* Sn3Ru4Sc [I4/mmm, tetragonal]: r2SCAN net magnetic moment μ 0.0 Bohr magnetons per atom
* GaBi25O39 [P1, triclinic]: r2SCAN net magnetic moment μ 0.0 Bohr magnetons per atom
* FeNaAs2O7 [C2, monoclinic]: r²SCAN+U net magnetic moment μ 0.0 Bohr magnetons per atom
* SnBaO2 [Pbcm, orthorhombic]: r²SCANh net magnetic moment μ 0.0 Bohr magnetons per atom
* Nb2CP [P63/mmc, hexagonal]: r2SCAN net magnetic moment μ 0.0 Bohr magnetons per atom
* Zr3B4 [Immm, orthorhombic]: r2SCAN (remark: the magnetic order is undecided) net magnetic moment μ 0.0 Bohr magnetons per atom
* Ga2InSb3 [Cc, monoclinic]: r²SCAN+rVV10 net magnetic moment μ 0.0 Bohr magnetons per atom
* TaGaO4 [C2/m, monoclinic]: HSE06 net magnetic moment μ 0.0 Bohr magnetons per atom
* rhombohedral Sb [R-3m]: r²SCAN+D4 net magnetic moment μ 0.0 Bohr magnetons per atom
* Zn15PbSi8O32 [P1, triclinic]: r²SCANh net magnetic moment μ 0.0 Bohr magnetons per atom
* Al4SiO8 [C2/m, monoclinic]: PBEsol net magnetic moment μ 0.0 Bohr magnetons per atom
* SnMg15Te8S8 [C2, monoclinic]: HSEsol net magnetic moment μ 0.0 Bohr magnetons per atom